| Crystal | System | Method | Remark | ¹⁷O C_Q [MHz] | EFG asymmetry parameter η |
|---|---|---|---|---|---|
| amorphous InGaZnO$_{4}$ | O atom (bonded to 1 In, 1 Ga and 2 Zn; 3.73 Å from the defect) at interstitial H (charge -1; as a hydroxyl; nearest metals Zn at 2.2 Å, Zn at 2.3 Å, Ga at 2.4 Å, In at 2.7 Å and In at 3.0 Å) | r2SCAN | such values missed their lab check; a learned potential made the glass; it may ionize in a larger cell; metals trap two of the electrons, and in HSE06 such forms are almost never as stable as charge +1; includes a lasting rearrangement of the glass | 2.73 | 0.37 |